Formula, Symmetry, System, Theory, Remark, Result
Ni4IrGa5, "P4/mmm, tetragonal", 193Ir Mössbauer spectrum, r2SCAN, -, Ir Mössbauer ΔE_Q 1.32 mm/s; electric field gradient (EFG) V_zz at iridium nuclei 8.55 ×10²¹ V/m²; quadrupole asymmetry parameter for iridium 0.00
Y2ScAu, "Imm2, orthorhombic", -, r2SCAN, -, magnitude of the Au quadrupole coupling constant 204 MHz; highest nuclear quadrupole resonance frequency of gold 104 MHz
BaTi2F10, "C2/c, monoclinic", Nb(Ti), r2SCAN with HSE06 band edges, further charges may be stable, (0/+) level's depth below the conduction band minimum 0.79 eV
Ca6IrAu, P-31c, -, r2SCAN, -, magnitude of the Ir quadrupole coupling constant 59.8 MHz; highest nuclear quadrupole resonance frequency of iridium 29.9 MHz; electric field gradient (EFG) V_zz at gold nuclei 3.38 ×10²¹ V/m²; quadrupole asymmetry parameter for gold 0.00; magnitude of the Au quadrupole coupling constant 44.6 MHz; highest nuclear quadrupole resonance frequency of gold 22.3 MHz
film of GeSb2Te4(0001) on trigonal SiO2(10-10), -, -, r2SCAN+rVV10 with HSE06 band edges, -, valence band offset (GeSb2Te4 relative to SiO2) 4.53 eV; conduction band offset (GeSb2Te4 relative to SiO2) -3.21 eV
Al2Se3, "Imm2, orthorhombic", -, r2SCAN+rVV10, -, one-dimensional r.m.s. amplitude of vibration of aluminum atoms at 0 K 0.053 Å; one-dimensional r.m.s. amplitude of vibration of selenium atoms at 0 K 0.045 Å
YIrAl11, "C2/m, monoclinic", 193Ir Mössbauer spectrum, r2SCAN, -, Ir Mössbauer ΔE_Q 0.81 mm/s; electric field gradient (EFG) V_zz at iridium nuclei 5.21 ×10²¹ V/m²; quadrupole asymmetry parameter for iridium 0.24
TaNi4Ir, "F-43m, cubic", -, r2SCAN, -, T_C 157 K
NaAu2Sb2, "C2/m, monoclinic", 197Au Mössbauer spectrum, r2SCAN+rVV10, -, Au Mössbauer ΔE_Q 2.90 mm/s; electric field gradient (EFG) V_zz at gold nuclei 25.0 ×10²¹ V/m²; quadrupole asymmetry parameter for gold 0.76
HfFe2P2, "P-3m1, trigonal", -, r2SCAN+SOC, -, MAE/V 0.19 MJ/m³; magnetocrystalline anisotropy (MCA) 0.044 meV per magnetic atom
ilmenite NaBiO3, R-3, holes, HSE06+SOC, "The holes are so heavy that they may hop rather than move in bands, which the calculation assumes", (PF/τ)_max (300 K) 14 ×10¹⁰ W/(m K² s); (PF/τ)_max (600 K) 12 ×10¹⁰ W/(m K² s); (PF/τ)_max (900 K) 10 ×10¹⁰ W/(m K² s)
SrGaOsO5, "C2/c, monoclinic", 189Os Mössbauer spectrum, r2SCAN, -, Os quadrupole coupling constant -8.54 mm/s; electric field gradient (EFG) V_zz at osmium nuclei -12.0 ×10²¹ V/m²; quadrupole asymmetry parameter for osmium 0.39
Ba6Au2HI3, C2/m, -, r2SCAN+rVV10, -, electric field gradient (EFG) V_zz at gold nuclei -2.62 ×10²¹ V/m²; quadrupole asymmetry parameter for gold 0.15; magnitude of the Au quadrupole coupling constant 34.7 MHz; highest nuclear quadrupole resonance frequency of gold 17.4 MHz
AgSnAsTe3, "P2_1/m, monoclinic", holes, r2SCAN+SOC, "The undoped crystal's own electrons and holes change the coefficient by 10 μV/K or more up to 10¹⁹ per cm³ at 600 K and up to 10²⁰ at 900 K, and the second set's often at heavier doping and lower temperature too. Those values, of which some even have their sign reversed, hang on the gap, and on giving electrons and holes the same relaxation time. r2SCAN usually makes a gap too narrow. HSE06 gives these bands a gap of 0.53 eV", thermoelectric power (TEP) at 600 K with doping of 1e+18 per cubic centimetre -39 μV/K
TiMn4Al3, "P4/mmm, tetragonal", -, r2SCAN+SOC, -, m_orb(Ti) for M ∥ c -0.014 μ_B; orbital moment of Ti for a-axis magnetisation -0.013 μ_B
I4mm Pb2ZrTiO6(110) [perovskite (100)] on Pnma SrZrO3(010), -, -, r2SCAN+rVV10 with HSE06 band edges, this method missed its lab check, conduction band offset (Pb2ZrTiO6 relative to SrZrO3) -1.16 eV
PbGd2Br2, "P-3m1, trigonal", -, r2SCAN+rVV10 shifted to the HSE06 gap, -, direct optical absorption coefficient α at λ = 589 nm 22 per μm
Sr2AuZn3Sn4, "P-4m2, tetragonal", -, r2SCAN, -, electric field gradient (EFG) V_zz at gold nuclei -9.28 ×10²¹ V/m²; quadrupole asymmetry parameter for gold 0.00
V2O5, "Fdd2, orthorhombic", -, r2SCAN, -, m*_pol (electron) 5.9 mₑ
YIrP, P63/mmc, -, r2SCAN, -, electric field gradient (EFG) V_zz at iridium nuclei 17.7 ×10²¹ V/m²; quadrupole asymmetry parameter for iridium 0.00; magnitude of the Ir quadrupole coupling constant 350 MHz; highest nuclear quadrupole resonance frequency of iridium 175 MHz
SbI3 on GeBi2Te4, -, -, r2SCAN+rVV10, -, interfacial dipole step ΔV -0.011 eV
Cu2MgSn3S8, "R-3m, rhombohedral", -, HSE06+SOC, -, Seebeck coefficient at zero doping and T = 900 K -390 μV/K
Rb4(O2)3, "Fdd2, orthorhombic", -, r2SCAN, -, magnetisation μ_0M 0.12 T; spin polarisation at the Fermi level -100 %
Sr2Bi2O7, "Imma, orthorhombic", "Cl(O), site 8h at 0 0.09 0.27, in equilibrium with the phases into which the crystal would decompose", r2SCAN with HSE06 band edges, further charges may be stable, E_form at the VBM (q = +1) 0.19 eV
Mg2Ir2Ge, P4/mbm, -, r2SCAN, -, electric field gradient (EFG) V_zz at iridium nuclei -13.5 ×10²¹ V/m²; quadrupole asymmetry parameter for iridium 0.04
KGdW2O8, "C2/c, monoclinic", -, r2SCAN+SOC, -, MAE/V 0.017 MJ/m³; magnetocrystalline anisotropy (MCA) 0.017 meV per magnetic atom
AgZnVO4, "I-4, tetragonal", "Co(Zn), in equilibrium with the phases into which the crystal would decompose", r2SCAN with HSE06 band edges, further charges may be stable, formation energy with the Fermi level at midgap 1.02 eV
ZrCo2/Si(110) stack, -, -, r2SCAN, -, interfacial energy σ -0.53 J m⁻²
Ru(10-10)/PbS(100), -, -, r2SCAN+rVV10 with HSE06 band edges, this method failed a lab check: a barrier's change between two metals on one substrate, n-type barrier height 0.06 eV
CsV3F9, "P6/mmm, hexagonal", -, r2SCAN, -, T_C 122 K; MFA critical temperature T_c 178 K; Curie-Weiss temperature θ_CW 178 K; magnon bandwidth W 64 meV; spin-wave stiffness 90 meV Å²; exchange stiffness constant 1.3 pJ/m
Pm-3m CsPbF3(110) on F-43m ZnSe(110), -, -, r2SCAN+rVV10 with HSE06 band edges, this method missed its lab check, conduction band offset (CsPbF3 relative to ZnSe) -0.07 eV
ordered PbZr0.5Ti0.5O3, "P4mm, tetragonal", "Ti(Zr), in the growth that favours it most", r2SCAN with HSE06 band edges, -, formation energy with the Fermi level at midgap -0.03 eV